DFT results

With DFT-r2SCAN, we obtain for KLaSnF6 (#143) an average volume per atom of 16 Å^3/atom. With DFT (LDA), we obtain for Hf3NbCN3 (#47) a ΔHf of -1.9 eV per atom. With DFT (LDA), we obtain for K3Na6As2P (#71) (+3% equibiaxial strain in (010)) a computed minimum direct energy gap of 0.271 eV. Calculations on NiAs-type IrSn (P63/mmc) (+1.5% biaxial strain in the (11-20) plane, other dimensions held) with DFT-PBEsol yield a density of states N(E) averaged over approximately EF ± 0.2 eV of 0.398 states/eV per atom, a Fermi-surface average of vF of 7.669 10⁵ m/s, a strain energy Es of 10.40 meV atom⁻¹ and a mean in-plane normal stress in the tension-positive convention of 5.526 GPa. With DFT (LDA), we obtain for MgHgZn2S4 (R3m) an average volume per atom of 21 Å^3/atom. Calculations on InBi (#129) with DFT-HSE06 yield a density of states N(E) averaged over approximately EF ± 0.4 eV of 0.270 states/eV per atom. With HISS, we obtain for Ti4Ni4In2BiSb (#82) a bulk modulus B0 of 142 GPa. Calculations on Ti2WCu (P4/mmm) with DFT-r2SCAN yield a density of states N(E) averaged over approximately EF ± 0.2 eV of 0.941 states/eV per atom, a Fermi-surface average of vF of 3.494 10⁵ m/s, a shear modulus (VRH average) of 56.03 GPa, an E_Hill of 150.5 GPa, a stiffness matrix element C11 of 236.7 GPa and a stiffness matrix element C12 of 152.1 GPa. Calculations on ordered K0.5Na0.5MgBi (#99) with PET-OMat-S (machine-learned potential) yield a ΔHf of -0.4 eV per atom. Calculations on K2HfCl2I4 (#12) with G0W0+BSE yield a binding energy of the lowest Q = 0 exciton of 0.997 eV, a lowest dipole-allowed exciton energy of 3.537 eV and a 589 nm refractive index with excitonic contributions included of 1.977. With optPBE-vdW, we obtain for Ge11C (#156) a ΔHf of 0.2 eV per atom. Calculations on InGa6P7 (#119) with HISS yield a computed minimum direct energy gap of 2.475 eV.